r²SCAN gives monoclinic Cu2CdSiS2Te2 in C2, #5 (-2% uniaxial strain along [001]) (remark: without LO-TO splitting) a highest optical phonon frequency at Γ of 467 cm-1.

GFN1-xTB (tight binding) predicts that tetragonal GeSi5 in I-4m2, #119 (-0.8% uniaxial strain along [001]) has a total energy per atom referenced to zero strain of 0.375 meV/atom and a uniaxial stress (tension positive) of -0.669 GPa.